Simulation summary

* anatase TiO2 (I41/amd), Fe on Ti's site, charge -1, spin 5/2, about D2d symmetry, nucleus: Ti with 6 O at 1.87 to 1.99 Å, 3.75 Å from the atom with the most spin, mean of 4 alike: PBEsol on HSE06 geometries net spin on the atom (in its Voronoi cell) 0.038 electrons